Calculated properties

cubic yttrium oxide (No. 206), complex formed by a nitrogen substitutional on oxygen and a nitrogen substitutional on oxygen (N_O–N_O), charge -1, spin 1/2, about C2 symmetry, nucleus: Y with 5 O at 2.25 to 2.35 Å and 1 N at 2.35 Å, 2.35 Å from the atom with the most spin, mean of 2 alike | PBEsol on HSE06 geometries (remark: this charge is never the stable one; the isotropic part lacks core polarization) | isotropic hyperfine constant a of yttrium-89: -23.1 MHz | Y-89 axial HFCC b (A∥ = a_iso + 2b): -5.02 MHz